ZrTaAg8 (Cmmm) by r²SCAN → average volume per atom 17.8 A^3/atom
MgAgInTe3 (#8) by HSE → enthalpy of formation -0.61 eV per atom
Nb3ZnIn2 (#123) by r²SCAN → density of states within about 0.2 eV of the Fermi energy 0.400 states/eV per atom
CuN2 (R-3m) by r²SCAN+D3(BJ) → mass density 5.721 g/cm^3, mean nearest-neighbour distance 2.051 Å, lattice parameter a 3.349 Å, lattice constant c 8.206 Å, average nearest-neighbor distance at the 3-coordinate N site 2.051 Å
Ta3TiC2Ge2 (#156) by LDA → average volume per atom 13.4 A^3/atom
HfPtCuIn (#93) by LDA (remark: doubtful: it includes the strain energy of another functional's geometry) → enthalpy of formation -0.44 eV per atom
Hf6MoSi (#200) by HSE → average volume per atom 20.2 A^3/atom
Ti2PBi (#194) by LDA → density of states within about 0.2 eV of the Fermi energy 0.423 states/eV per atom, arithmetic mean of the Voigt and Reuss shear moduli 69.56 GPa, polycrystalline Young's modulus (Hill) 175.7 GPa, single-crystal elastic constant C11 188.3 GPa, single-crystal elastic constant C12 87.44 GPa, single-crystal elastic constant C13 92.43 GPa
Mg3OSe2 (Immm) by GGA-PBEsol → photon energy at which the absorption coefficient reaches 10 μm⁻¹ 3.569 eV, R at 589 nm 21.54 %, RI at 589 nm 2.731, imaginary refractive index (589 nm) 0.050, RI at 193 nm 2.411, imaginary refractive index (193 nm) 2.283
NaHSe (#11) by DD-PBE0 → calculated band gap E_g 4.36 eV
VMn3Se6 (#148), biaxial ε_∥ = +1.6%, (0001) plane by HSE → magnetization M 1.40 μB/atom
CoNi3Al2 (#47), 120° spin-spiral state by AM05 → largest on-site spin moment 1.496 μB, energy relative to the state initialized with parallel spins -4.804 meV per Co atom